Compound; Symmetry; Functional; Calculated bandgap energy [eV]
CaMn2B2 (calcium manganese boride); I4/mmm; r2SCAN; 0.00
ZrTi2Nb6; I4/mmm; PBE; 0.00